Simulation summary

crystal, space group, functional, result
AuSnSbTe3, P21/m, r2SCAN+rVV10, per-atom electron population of the occupied Au(5d) states 9.7; centre of gravity of the occupied Au 5d states with respect to the top of the valence band -4.49 eV; per-atom electron population of the occupied Sn(5s) states 1.9; centre of gravity of the occupied Sn 5s states with respect to the top of the valence band -6.37 eV; per-atom electron population of the occupied Sn(5p) states 2.0; per-atom electron population of the occupied Sb(5s) states 1.9
YNi5, P6/mmm, r2SCAN meta-GGA, real part of the relative permittivity at 633 nm -6.7; imaginary permittivity ε″ at 633 nm 22
Ag6SnTe4, Fmm2, r2SCAN+rVV10, Ag–Te nearest-neighbor distance 2.81 Å; Sn–Te nearest-neighbor distance 3.04 Å
CaSn3Sr, Cmcm, r2SCAN meta-GGA, volume-normalized absorption cross section of a small nanosphere in water (400–700 nm) 12 μm²/μm³; volume-normalized absorption cross section of a small nanosphere in water (700–1350 nm) 8.3 μm²/μm³
Ca2PtAl4Ge2, I4/mmm, r2SCAN meta-GGA, electric field gradient Vzz at Ca 0.56 ×10²¹ V/m²; EFG asymmetry (Ca) 0.00; absolute value of the nuclear quadrupole coupling constant of calcium 0.549 MHz; highest NQR transition frequency for Ca 0.118 MHz; electric field gradient Vzz at Al 3.47 ×10²¹ V/m²; EFG asymmetry (Al) 0.85
F6LiTc, Fm-3m, HSE06 hybrid DFT, computed energy band gap 1.75 eV
ordered Mg2In1.5Ga1.5, I-43d, r2SCAN meta-GGA, density of states at the Fermi level 0.31 per eV per atom
F6VZr, Fm-3m, r2SCAN+U shifted to the HSE06 gap, long-wavelength limit of the optical refractive index n∞ 1.52; electronic contribution to the dielectric constant 2.32; n(589 nm) 1.58; Abbe number Vd 9.8; threshold energy for direct absorption of 1 per micrometer 3.50 eV; computed optical absorption onset relative to Eg 0.17 eV
Ir3Y2Zr, P-3m1, r2SCAN meta-GGA, ρλ figure of merit along the worst transport axis 12.4 ×10⁻¹⁶ Ω m²
As4CuPdSr2, Amm2, r2SCAN meta-GGA, plasma frequency 4.76 eV; Fermi velocity vF (rms) 6.69 ×10⁵ m/s; product of electrical resistivity ρ and carrier mean free path λ 15.7 ×10⁻¹⁶ Ω m²; smallest intraband plasma frequency 2.15 eV; ħω_p (max) 6.49 eV; best-axis ρλ 9.45 ×10⁻¹⁶ Ω m²
MgVSi2O6, C2/c, r2SCAN+U, rate of change of the band gap with pressure 29.3 meV/GPa; computed slope of Eg versus the natural logarithm of volume -3.85 eV; computed logarithmic volume derivative of the minimum direct bandgap -3.97 eV; d ln M/d ln V 0.03; B 131 GPa
AsAuSn2, R-3m, r2SCAN meta-GGA, unscreened intraband plasma energy 7.37 eV; minimum unscreened plasma energy over polarizations 7.28 eV; lowest plasmon energy 15.56 eV; plasmonic figure of merit −ε′/ε″ at 633 nm 0.91; opaque-surface solar absorptance α_sol 20 %; luminous transmittance of a 10 nm thick film 13 %